- SrSn2Te3 (space group P-3m1): DFT (PBEsol) formation energy from the elements -0.7 eV/atom
- hexagonal TiTe2 (space group P6_3mc, no. 186): r2SCAN meta-GGA (remark: doubtful: it includes the strain energy of another functional's geometry) formation energy from the elements -0.8 eV/atom; vs measured: TiTe2 (P-3m1): formation enthalpy -50.9 kcal/mol
- triclinic ordered In0.5Ga0.5Se (space group P-1, no. 2): SevenNet-0 (machine-learned potential) formation energy from the elements -0.5 eV/atom
- trigonal Sn2GeSSe5 (space group P3m1, no. 156): DFT-LDA (remark: doubtful: it includes the strain energy of another functional's geometry) formation energy from the elements -0.3 eV/atom
- orthorhombic Pb3CdTe2S2 (space group Pmmm, no. 47): GAM formation energy from the elements -0.2 eV/atom
- monoclinic LiScI4 (space group P2/m, no. 10): rVV10 formation energy from the elements -1.6 eV/atom
- tetragonal Zr3NbAg2 (space group P4/mmm, no. 123): DFT-LDA (remark: doubtful: it includes the strain energy of another functional's geometry) formation energy from the elements 0.0 eV/atom
- GdSeF (space group P4/nmm): DFT (PBEsol) formation energy from the elements -2.9 eV/atom
- trigonal MgZn5Te6 (space group P3m1, no. 156): AM05 (remark: doubtful: it includes the strain energy of another functional's geometry) formation energy from the elements -0.5 eV/atom
- cubic ScRhS (space group F-43m, no. 216): optB88-vdW formation energy from the elements -1.2 eV/atom
- tetragonal TiNiGe (space group P4/nmm, no. 129): HSE06 hybrid DFT (remark: doubtful: it includes the strain energy of another functional's geometry) formation energy from the elements -0.7 eV/atom
- InGaAl3N5 (space group R3m): r2SCAN meta-GGA formation energy from the elements -1.0 eV/atom
- PdNiCuIn (space group I-4m2): DFT-LDA formation energy from the elements -0.2 eV/atom
- rhombohedral RbAg2YCl6 (space group R-3, no. 148): r2SCAN+SOC formation energy from the elements -1.8 eV/atom
- Ba2Sc2O5 (space group P4/mmm): DFT (PBEsol) formation energy from the elements -3.2 eV/atom
- Cs2ScLuS4 (space group P-3m1): DFT (PBEsol) formation energy from the elements -1.8 eV/atom
- hexagonal SrRhP (space group P6_3/mmc, no. 194): DFT (PBEsol) formation energy from the elements -0.9 eV/atom
- tetragonal LaCu2Zn2 (space group I4/mmm, no. 139): BEEF-vdW formation energy from the elements -0.3 eV/atom
- tetragonal CuRhPt2Al4 (space group P4mm, no. 99): HSE06 hybrid DFT formation energy from the elements -0.9 eV/atom
- orthorhombic Li2CdI4 (space group Cmmm, no. 65): optB88-vdW formation energy from the elements -1.3 eV/atom
- trigonal In3P2N (space group P3m1, no. 156): DFT-LDA (remark: doubtful: it includes the strain energy of another functional's geometry) formation energy from the elements 0.0 eV/atom
- tetragonal MoRh2Al (space group I4/mmm, no. 139): DFT (PBEsol) formation energy from the elements -0.4 eV/atom
- orthorhombic Ag2HgGeSe2Te2 (space group Fmm2, no. 42): r2SCAN+D3(BJ)-ATM formation energy from the elements -0.2 eV/atom
- ZrRhP (space group F-43m): PBEsol+SOC formation energy from the elements -1.1 eV/atom